PBEsol run on HfSi3O8 [Immm] finished: ΔHf = -2.9 eV/atom
rSCAN run on YInSTe [R3m] (remark: doubtful: it includes the strain energy of another functional's geometry) finished: ΔHf = -1.4 eV/atom
PET-OMAD-S+D3(BJ) (machine-learned potential) run on BiSb₃Te₆ [Pm, #6] finished: ΔHf = -0.1 eV/atom
r2SCAN run on HfIn₆ [Fm-3m, #225] finished: ΔHf = -0.1 eV/atom
r2SCAN run on Hf₄Pt₄ZnHg₃ [P-1, #2] finished: ΔHf = -0.7 eV/atom
PBEsol run on BaPdAgCd [R3m] finished: ΔHf = -0.4 eV/atom
r2SCAN run on EuPd₂Pt₂Ag [Imm2, #44] finished: ΔHf = -0.5 eV/atom
PBEsol run on Hf2CoPdGe2 [P3m1] finished: ΔHf = -0.7 eV/atom